Compound	Space group	Theory	Result
Ra2Ca(BO3)2	C2/m	r2SCAN	mean Bader basin volume (Ra) 26.2 Å³; mean Bader basin volume (Ca) 11.4 Å³; mean Bader basin volume (B) 1.6 Å³; mean Bader basin volume (O) 15.4 Å³
CsCdRuBr$_{6}$	C2, No. 5	r2SCAN+rVV10	mean Bader basin volume (Cs) 39.6 Å³; mean Bader basin volume (Cd) 17.1 Å³; mean Bader basin volume (Ru) 14.8 Å³; mean Bader basin volume (Br) 36.4 Å³
Ba$_{4}$LaZr$_{3}$O$_{12}$	Im$\bar{3}$m, No. 229	r2SCAN	mean Bader basin volume (Ba) 23.9 Å³; mean Bader basin volume (La) 16.3 Å³; mean Bader basin volume (Zr) 10.0 Å³; mean Bader basin volume (O) 14.8 Å³
Mg$_{4}$RhCu$_{3}$	P4/mmm, No. 123	r2SCAN	mean Bader basin volume (Mg) 5.6 Å³; mean Bader basin volume (Rh) 29.2 Å³; mean Bader basin volume (Cu) 22.9 Å³
SrIn$_{2}$Bi	P4/mmm, No. 123	r2SCAN+rVV10	mean Bader basin volume (Sr) 19.5 Å³; mean Bader basin volume (In) 30.1 Å³; mean Bader basin volume (Bi) 38.0 Å³
La3Co7B2	C2/m	r2SCAN	mean Bader basin volume (La) 19.2 Å³; mean Bader basin volume (Co) 13.6 Å³; mean Bader basin volume (B) 8.7 Å³
ScZrRh	Cmcm, No. 63	r2SCAN	mean Bader basin volume (Sc) 11.3 Å³; mean Bader basin volume (Zr) 19.5 Å³; mean Bader basin volume (Rh) 26.2 Å³
BaH$_{2}$Br$_{4}$	Fdd2, No. 43	r2SCAN+rVV10	mean Bader basin volume (Ba) 28.1 Å³; mean Bader basin volume (H) 4.0 Å³; mean Bader basin volume (Br) 38.2 Å³
TlCuPO$_{4}$	C2/c, No. 15	r2SCAN+U	mean Bader basin volume (Tl) 30.8 Å³; mean Bader basin volume (Cu) 11.9 Å³; mean Bader basin volume (P) 2.8 Å³; mean Bader basin volume (O) 14.8 Å³
NaCuSnS$_{3}$	P2$_{1}$/m, No. 11	r2SCAN	mean Bader basin volume (Na) 9.8 Å³; mean Bader basin volume (Cu) 13.3 Å³; mean Bader basin volume (Sn) 15.1 Å³; mean Bader basin volume (S) 30.2 Å³
K2Mg2O3	P21/c	r2SCAN	mean Bader basin volume (K) 18.4 Å³; mean Bader basin volume (Mg) 5.3 Å³; mean Bader basin volume (O) 19.2 Å³
Ca2CrH6	Fm-3m	r2SCAN	mean Bader basin volume (Ca) 13.3 Å³; mean Bader basin volume (Cr) 11.2 Å³; mean Bader basin volume (H) 9.2 Å³
Sc$_{6}$Co$_{7}$Al$_{16}$	Fm$\bar{3}$m, No. 225	r2SCAN	mean Bader basin volume (Sc) 12.5 Å³; mean Bader basin volume (Co) 27.3 Å³; mean Bader basin volume (Al) 10.2 Å³
Mg5Ni9P7	P-6	r2SCAN	mean Bader basin volume (Mg) 5.3 Å³; mean Bader basin volume (Ni) 12.4 Å³; mean Bader basin volume (P) 18.6 Å³
Ag$_{2}$PbGaF$_{8}$	P2/m, No. 10	r2SCAN	mean Bader basin volume (Ag) 17.6 Å³; mean Bader basin volume (Pb) 21.5 Å³; mean Bader basin volume (Ga) 6.6 Å³; mean Bader basin volume (F) 13.7 Å³
Ba$_{4}$GdSbO$_{8}$	Cmmm, No. 65	r2SCAN	mean Bader basin volume (Ba) 24.6 Å³; mean Bader basin volume (Gd) 13.6 Å³; mean Bader basin volume (Sb) 8.8 Å³; mean Bader basin volume (O) 15.2 Å³